| Crystal | Symmetry | Case | Functional | Remark | Result | expt. |
|---|---|---|---|---|---|---|
| YScInN3 | I4mm | - | DFT (PBEsol) | without LO-TO splitting | highest-frequency Γ mode without LO–TO splitting 575 cm⁻¹ | - |
| GeS2 | I-42d | - | optB88-vdW | doubtful: it relaxed to a cell whose proportions differ from the given one's by over 8% | theoretical bandgap 2.15 eV | GeS2 (amorphous): optical gap 3.15 eV |
| HgCdSTe | P-4m2 | - | revPBE | - | theoretical bandgap 0.00 eV | - |
| Sr2BiTaO6 | I4/m | - | DFT (PBE) | - | CBM effective mass 0.60 m0 | - |
| InLiO | P4/mmm | - | PBEsol+SOC | - | electronic density of states near the Fermi level (within about 0.2 eV) 0.151 states/eV per atom; mean Fermi speed 7.709 10⁵ m/s | - |
| ScBN2 | Cm | - | PET-OMAD-S (machine-learned potential) | - | ΔEf -1.09 eV per atom | - |
| RbBSe3 | P21/c | +0.8% (100) biaxial strain | DFT (PBE) | - | CBM effective mass 0.83 m0 | - |
| ZnPbO2 | P4mm | uniaxial strain ∥ [100]: +2%, transverse dimensions constant | HSE06@PBE | - | theoretical bandgap 2.87 eV | - |
| MnFeTi2O6 | R3 | at 4.5 GPa | DFT (PBEsol) | - | relative volume change -2.362 % | - |
| TaW3S8 | Pmm2 | P = 2 GPa | PBE+D3(BJ) | - | electronic density of states near the Fermi level (within about 0.4 eV) 0.217 states/eV per atom | - |
| Sn2NF | Pmn21 | under uniaxial strain of -2% in the [100] direction | DFT-LDA | - | total energy per atom referenced to zero strain 1.795 meV per atom; applied uniaxial stress (σ > 0 for tension) -1.675 GPa | - |
| GeSi15 | Amm2 | - | DFT (PBE) | - | theoretical bandgap 0.56 eV | - |
| ordered In0.5Al0.5N | P3m1 | +2% (0001) biaxial strain, out-of-plane dimension fixed | GW (G₀W₀@PBE) | - | theoretical direct gap Eg,dir 1.610 eV | In0.5Al0.5N (alloy, wurtzite, P63mc): optical gap 2.56 eV (film, sputtered on sapphire, degenerate n-type 10^20-10^21 cm-3, Burstein-Moss shifted) |
| CuIn4AuSn4 | C2 | - | DFT (PBEsol) | - | shortest bond length from Au to its first coordination sphere 2.812 Å; maximum first-shell bond length around gold 2.898 Å | - |
| In3GaTe2S2 | P3m1 | +1.5% (0001) biaxial strain, out-of-plane dimension fixed | r²SCAN+D3(BJ) | - | orientationally averaged effective hole mass (harmonic average) 0.328 m0; total energy per atom referenced to zero strain 3.627 meV per atom; ⟨σ∥⟩ (tension positive) 1.322 GPa | - |
| LuScSi2O7 | C2 | +3.6% biaxial strain in the (100) plane, other dimensions held | DFT (PBEsol) | doubtful | orientationally averaged effective hole mass (harmonic average) 3.323 m0 | - |